DFT results

r²SCAN run on monoclinic Fe2Al9 in P2_1/c finished: average Bader volume per Fe atom = 34.2 Å3, average Bader volume per Al atom = 10.7 Å3
r²SCAN run on Ba4Pd4Si3 in C2/c finished: average Bader volume per Ba atom = 28.3 Å3, average Bader volume per Pd atom = 26.4 Å3, average Bader volume per Si atom = 23.4 Å3
r²SCAN+rVV10 run on KLi2AcAs2 in P-3m1 finished: average Bader volume per K atom = 22.8 Å3, average Bader volume per Li atom = 4.2 Å3, average Bader volume per Ac atom = 26.8 Å3, average Bader volume per As atom = 47.4 Å3
r²SCAN run on BaAmO3 in C2/c finished: average Bader volume per Ba atom = 24.0 Å3, average Bader volume per Am atom = 15.5 Å3, average Bader volume per O atom = 14.7 Å3
r²SCAN+rVV10 run on monoclinic KBN2H6 in P2_1 finished: average Bader volume per K atom = 19.8 Å3, average Bader volume per B atom = 2.9 Å3, average Bader volume per N atom = 13.7 Å3, average Bader volume per H atom = 6.9 Å3
r²SCAN+rVV10 run on triclinic C7H15B10CoS2 in P-1 finished: average Bader volume per Co atom = 12.8 Å3, average Bader volume per B atom = 6.0 Å3, average Bader volume per C atom = 10.5 Å3, average Bader volume per H atom = 9.6 Å3, average Bader volume per S atom = 28.9 Å3
r²SCAN+rVV10 run on trigonal silver indium disulfide in P3m1 finished: average Bader volume per Ag atom = 21.9 Å3, average Bader volume per In atom = 20.0 Å3, average Bader volume per S atom = 27.9 Å3
r²SCAN run on tetragonal MgAu12In3 in P4/mmm finished: average Bader volume per Mg atom = 5.6 Å3, average Bader volume per Au atom = 19.8 Å3, average Bader volume per In atom = 15.5 Å3
r²SCAN run on orthorhombic ordered LaGe1.5Si0.5 in Imm2 finished: average Bader volume per La atom = 23.3 Å3, average Bader volume per Ge atom = 24.1 Å3, average Bader volume per Si atom = 22.4 Å3
r²SCAN run on orthorhombic ordered Sr0.5Ca0.5Ag in Amm2 finished: average Bader volume per Sr atom = 22.2 Å3, average Bader volume per Ca atom = 17.4 Å3, average Bader volume per Ag atom = 38.7 Å3
r²SCAN run on Rh2IrS6 in C2/m finished: average Bader volume per Rh atom = 14.0 Å3, average Bader volume per Ir atom = 15.5 Å3, average Bader volume per S atom = 17.3 Å3
r²SCAN run on orthorhombic Nb7B6C3 in Cmmm finished: average Bader volume per Nb atom = 11.6 Å3, average Bader volume per B atom = 8.8 Å3, average Bader volume per C atom = 11.6 Å3
r²SCAN run on orthorhombic CeNi4Si in Cmmm finished: average Bader volume per Ce atom = 17.9 Å3, average Bader volume per Ni atom = 12.5 Å3, average Bader volume per Si atom = 13.3 Å3
r²SCAN run on orthorhombic Ni2HfGe in Cmcm finished: average Bader volume per Ni atom = 13.7 Å3, average Bader volume per Hf atom = 13.2 Å3, average Bader volume per Ge atom = 15.4 Å3
r²SCAN run on hexagonal Sc5ZnIn3 in P6_3/mcm finished: average Bader volume per Sc atom = 13.3 Å3, average Bader volume per Zn atom = 23.5 Å3, average Bader volume per In atom = 36.8 Å3
r²SCAN+U run on rhombohedral AlVF6 in R-3 finished: average Bader volume per Al atom = 3.0 Å3, average Bader volume per V atom = 7.7 Å3, average Bader volume per F atom = 13.7 Å3
r²SCAN run on hexagonal Sc4ZnC2Bi in P-6m2 finished: average Bader volume per Sc atom = 11.1 Å3, average Bader volume per Zn atom = 28.4 Å3, average Bader volume per C atom = 18.6 Å3, average Bader volume per Bi atom = 33.4 Å3
r²SCAN run on AgBiO(SeO4) in C2/c finished: average Bader volume per Ag atom = 22.8 Å3, average Bader volume per Bi atom = 18.6 Å3, average Bader volume per Se atom = 8.8 Å3, average Bader volume per O atom = 16.6 Å3
r²SCAN run on BaZnSn in P63/mmc finished: average Bader volume per Ba atom = 30.0 Å3, average Bader volume per Zn atom = 24.3 Å3, average Bader volume per Sn atom = 40.8 Å3
r²SCAN+U run on rhombohedral CeUO4 in R-3m finished: average Bader volume per Ce atom = 16.7 Å3, average Bader volume per U atom = 14.9 Å3, average Bader volume per O atom = 12.7 Å3
r²SCAN run on orthorhombic RhCuGe2 in Pmc2_1 finished: average Bader volume per Rh atom = 16.6 Å3, average Bader volume per Cu atom = 12.6 Å3, average Bader volume per Ge atom = 15.3 Å3
r²SCAN run on KClO4 in Pnma finished: average Bader volume per K atom = 19.4 Å3, average Bader volume per Cl atom = 5.3 Å3, average Bader volume per O atom = 16.2 Å3
r²SCAN+rVV10 run on trigonal Cs2Ga6Ge3S14 in P-3m1 finished: average Bader volume per Cs atom = 37.0 Å3, average Bader volume per Ga atom = 12.3 Å3, average Bader volume per Ge atom = 15.1 Å3, average Bader volume per S atom = 29.9 Å3
r²SCAN+U+rVV10 run on monoclinic V2Cl3F in C2/m finished: average Bader volume per V atom = 11.0 Å3, average Bader volume per Cl atom = 27.3 Å3, average Bader volume per F atom = 14.2 Å3